Calculated properties

Rh(111) with 25% of its top-layer atoms replaced by Ti by PBEsol (remark: the added element's arrangement is assumed) -> first moment of the d-projected DOS of top-layer Rh, relative to the Fermi level -1.82 eV, first moment of the d-projected DOS of top-layer Ti, relative to the Fermi level 0.67 eV
one layer of pseudomorphic Rh on Cu(111) by PBEsol (remark: the added element's arrangement is assumed) -> first moment of the d-projected DOS of top-layer Rh, relative to the Fermi level -1.93 eV